Calculated properties

We ran transition-state theory on optB88-vdW//r²SCAN+rVV10 on the reaction [C5H8N]* + Hf(NMe2)4 → NMe2* + [C5H8N]Hf(NMe2)3* (Hf(NMe2)4 = tetrakis(dimethylamido)hafnium) at a full inhibitor layer of pentanenitrile (bound by BuCN → C5H8N* + ½ H2; 2.5 per nm²) on clean (0001) surface of ruthenium (supercell area 1.57 nm², p_gas = 10 Pa) (remark: not checked against measurements; a structure isn't fully relaxed; from a constrained structure, not a true saddle; with estimated vibrations) and found that its log k (base 10, k in s⁻¹) for the surface reaction from the adsorbed state at 250 °C is -11.0.

When the reaction [C6H6N]* + HfCl4 → Cl* + [C6H6N]HfCl3 at a full inhibitor layer of aniline (bound by aniline → C6H6N* + H*; 2.7 per nm²), less one molecule per cell, on bare a-Al2O3 (supercell area 1.11 nm², p_gas = 10 Pa) is calculated with transition-state theory on HSE06-D3(BJ)//r²SCAN+rVV10 (remark: not checked against measurements; from a constrained structure, not a true saddle; one patch of a glass that a learned potential made; the products lie above the transition state; with estimated vibrations), the log k (base 10, k in s⁻¹) for the surface reaction from the adsorbed state at 250 °C is -3.6.

We ran transition-state theory on optB88-vdW//r²SCAN+rVV10 on the reaction Al(iBu)3 → Al(iBu)2* + iBu* (Al(iBu)3 = triisobutylaluminium) on clean (111) surface of copper (supercell area 1.48 nm², p_gas = 10 Pa) (remark: r2SCAN+rVV10 missed its lab check on sticking probabilities) and found that its log k (base 10, k in s⁻¹) for the surface reaction from the adsorbed state at 250 °C is 9.8.

We ran transition-state theory on optB88-vdW//r²SCAN+rVV10 on the reaction HfCl4 → HfCl3* + Cl* at a full inhibitor layer of FC6H4NH2 (bound by FC6H4NH2 + OH* → C6H5NF* + H2O; 3.3 per nm²) on a-HfO2 (6.7 OH/nm²) (supercell area 1.19 nm², p_gas = 10 Pa) (remark: not checked against measurements; from a constrained structure, not a true saddle; one patch of a glass that a learned potential made; the top may be a constrained point on the way into the layer; the top of the way in, as none of the reaction's own was located; with estimated vibrations) and found that its log k (base 10, k in s⁻¹) for the surface reaction from the adsorbed state at 250 °C is 3.6.

When the reaction Ru(tmm)(CO)3 → Ru(tmm)(CO)2* + CO (Ru(tmm)(CO)3 = tricarbonyl(trimethylenemethane)ruthenium) at a full inhibitor layer of ethanol (bound by EtOH + OH* → C2H5O* + H2O; 5.7 per nm²), less one molecule per cell, on OH-covered wurtzite CoO(0001) (5.7 bridging OH/nm²) as a model for the native oxide on Co (supercell area 1.40 nm², p_gas = 10 Pa) is calculated with transition-state theory on optB88-vdW//r²SCAN+rVV10 (remark: not checked against measurements; from a constrained structure, not a true saddle; this method nearly closes the oxide's gap; with estimated vibrations), the log k (base 10, k in s⁻¹) for the surface reaction from the adsorbed state at 250 °C is -10.1.

When the reaction [C6H5N]H* + Ru(EtCp)2 → [C6H5N]Ru(EtCp)* + EtCpH (Ru(EtCp)2 = bis(ethylcyclopentadienyl)ruthenium) at a full inhibitor layer of aniline (bound by aniline + OH* → C6H6N* + H2O; 2.7 per nm²), less one molecule per cell, on amorphous MoO3 with an OH density of 4.1 nm⁻², as a model of native Mo oxide (supercell area 1.46 nm², p_gas = 10 Pa) is calculated with transition-state theory on HSE06-D3(BJ)//r²SCAN+rVV10 (remark: not checked against measurements; one patch of a glass that a learned potential made; with estimated vibrations), the log k (base 10, k in s⁻¹) for the surface reaction from the adsorbed state at 250 °C is -12.2.

When the reaction Ru(EtCp)* + H2 → RuH(EtCp)* + H* (with that H on an atom that held the fragment) on amorphous Ta2O5 with 4.7 OH per nm², carrying the product of O-H* + Ru(EtCp)(NC4H4) → O-Ru(EtCp)* + pyrrole (1.27 nm² cell, gas at 10 Pa) is calculated with transition-state theory on HSE06-D3(BJ)//r²SCAN+rVV10 (remark: not checked against measurements; one patch of a glass that a learned potential made; the slab has a lower form; with estimated vibrations), the log k (base 10, k in s⁻¹) for the surface reaction from the adsorbed state at 250 °C is 0.4.

We ran transition-state theory on r²SCAN+rVV10 on the reaction Ru(tmm)(CO)3 → Ru(tmm)(CO)2* + CO* (Ru(tmm)(CO)3 = tricarbonyl(trimethylenemethane)ruthenium) at a full inhibitor layer of butanal (bound by butanal → C4H7O* + ½ H2; 5.9 per nm²), less one molecule per cell, on clean (110) surface of molybdenum (supercell area 1.54 nm², p_gas = 10 Pa) (remark: not checked against measurements; from a constrained structure, not a true saddle; the inhibitors move aside, over an unknown barrier; the top may be a constrained point on the way into the layer; the top may be too high; with estimated vibrations) and found that its log k (base 10, k in s⁻¹) for the surface reaction from the adsorbed state at 250 °C is -7.3.

When the reaction [C5H7O2]* + Ru(tmm)(CO)3 → [C5H7O2]Ru(tmm)(CO)2* + CO (Ru(tmm)(CO)3 = tricarbonyl(trimethylenemethane)ruthenium) at a full inhibitor layer of acetylacetone (enol) (bound by Hacac → C5H7O2* + ½ H2; 2.7 per nm²) on clean (110) surface of tungsten (supercell area 1.48 nm², p_gas = 10 Pa) is calculated with transition-state theory on optB88-vdW//r²SCAN+rVV10 (remark: not checked against measurements; a higher saddle may lie on the way; from a constrained structure, not a true saddle; the top may be a constrained point on the way into the layer; with estimated vibrations), the log k (base 10, k in s⁻¹) for the surface reaction from the adsorbed state at 250 °C is -14.2.

When the reaction [C2H6N]* + Mo(CO)6 → [C2H6N]Mo(CO)5* + CO at a full inhibitor layer of bis(dimethylamino)dimethylsilane (bound by SiMe2(NMe2)2 → SiC4H12N* + C2H6N*; 1.1 per nm²) on clean (100) surface of TiN (supercell area 1.78 nm², p_gas = 10 Pa) is calculated with transition-state theory on rev-vdW-DF2//r²SCAN+rVV10 (remark: not checked against measurements; an unconfirmed saddle; with estimated vibrations), the log k (base 10, k in s⁻¹) for the surface reaction from the adsorbed state at 250 °C is -7.6.

We ran transition-state theory on HSE06-D3(BJ)//r²SCAN+rVV10 on the reaction N-H* + HfCp(NMe2)3 → N-Hf(C5H5)(NMe2)2* + HNMe2 (HfCp(NMe2)3 = (cyclopentadienyl)tris(dimethylamido)hafnium) at a full inhibitor layer of octylphosphonic acid (bound by OctPO3H2 + NH2* → PC8H18O3* + NH3; 4.3 per nm²), less one molecule per cell, on amorphous Si3N4, surface groups: 4.3 NH2/nm² + 4.3 NH/nm² (supercell area 1.16 nm², p_gas = 10 Pa) (remark: not checked against measurements; from a constrained structure, not a true saddle; its edge-sharing tetrahedra may be unusually reactive; one patch of a glass that a learned potential made; the reference layer relaxed to a lower form; the slab has a lower form; with estimated vibrations) and found that its log k (base 10, k in s⁻¹) for the surface reaction from the adsorbed state at 250 °C is -52.5.

We ran transition-state theory on rev-vdW-DF2//r²SCAN+rVV10 on the reaction Hf(NMe2)4 → C8H23HfN4* + H* (by C-H scission; Hf(NMe2)4 = tetrakis(dimethylamido)hafnium) at a full inhibitor layer of bis(dimethylamino)dimethylsilane (bound by SiMe2(NMe2)2 + H* → SiC4H12N* + C2H7N; 1.9 per nm²) on non-crystalline RuO2 skin on Ru(0001) carrying 3.8 OH groups per nm² (native oxide of ruthenium, modelled) (supercell area 1.57 nm², p_gas = 10 Pa) (remark: not checked against measurements; its electronic state is in doubt; one patch of a glass that a learned potential made; with estimated vibrations) and found that its log k (base 10, k in s⁻¹) for the surface reaction from the adsorbed state at 250 °C is 3.8.

When the reaction MoOCl4 → MoOCl3* + Cl* (opening one of the surface's Si-O bonds) on chlorine-functionalized SiO2(101) in the α-cristobalite phase with 4.9 Cl per nm² (supercell area 1.63 nm², p_gas = 10 Pa) is calculated with transition-state theory on HSE06-D3(BJ)//r²SCAN+rVV10 (remark: r2SCAN+rVV10 missed its lab check on sticking probabilities; a lower path may exist; with estimated vibrations), the log k (base 10, k in s⁻¹) for the surface reaction from the adsorbed state at 250 °C is -22.6.

When the reaction O-[C3H9Si]* + MoCl5 → O-MoCl4* + [C3H9Si]Cl at a full inhibitor layer of (dimethylamino)trimethylsilane (bound by SiMe3(NMe2) + H* → SiC3H9* + C2H7N; 3.4 per nm²), less one molecule per cell, on 2×1 reconstruction of Si(100) with one OH and one H coadsorbed on each dimer and OH at the same end of every dimer in a row (supercell area 1.18 nm², p_gas = 10 Pa) is calculated with transition-state theory on optB88-vdW//r²SCAN+rVV10 (remark: not checked against measurements; an electron may have moved between the precursor and the surface; an unconfirmed saddle; its electronic state is in doubt; with estimated vibrations), the log k (base 10, k in s⁻¹) for the surface reaction from the adsorbed state at 400 °C is -4.1.

We ran transition-state theory on optB88-vdW//r²SCAN+rVV10 on the reaction Hf(NMe2)4 → C8H23HfN4* + H* (by C-H scission; Hf(NMe2)4 = tetrakis(dimethylamido)hafnium) at a full inhibitor layer of aniline (bound by aniline → C6H6N* + ½ H2; 3.4 per nm²) on bare W-terminated (0001) WC (supercell area 0.88 nm², p_gas = 10 Pa) (remark: not checked against measurements; crowded by its periodic images; from a constrained structure, not a true saddle; the layer has a lower form; with estimated vibrations) and found that its log k (base 10, k in s⁻¹) for the surface reaction from the adsorbed state at 250 °C is -11.3.

We ran transition-state theory on optB88-vdW//r²SCAN+rVV10 on the reaction Mo(MeCp)(CO)(NO)* + H2 → MoH(CO)(NO)* + MeCpH on AlN(0001), with NH2 on three in four of the top Al atoms and NH3 on the rest, carrying the product of Mo(MeCp)(CO)2(NO) → Mo(MeCp)(CO)(NO)* + CO (1.00 nm² cell, gas at 10 Pa) (remark: not checked against measurements; the adsorbed and transition states count from slightly different forms of the surface; the polar slab has an unscreened field; the reference surface relaxed to a lower form) and found that its log k (base 10, k in s⁻¹) for the surface reaction from the adsorbed state at 250 °C is -3.4.